Within transition-state theory on ωB97M(2)//PBE0-D3(BJ) with Lindemann falloff, the gas-phase reaction NH2CH2CH2NH2 → CH2CHNH2 + NH3 (remark: the same calculation in ωB97M-V missed its lab check on main-group rates) is found to have a log10 k (s⁻¹) at 300 °C in 100 Pa N₂ of -14.3.

molybdenum thermal ALD on the Mo(110) surface by alternating MoI₄ and H₂ pulses (doses: 10 Pa for 2 s then 100 Pa for 10 s, with 5 s purges) was studied in a mean-field microkinetic model on RPBE//rev-vdW-DF2 (worse than guessing on published processes) (remark: this model missed its lab check; no growth of Mo; that may be false, as this functional puts deposition too far uphill), where its net areal density of Mo atoms added per cycle at 100 °C equals 0.0054 atoms/nm².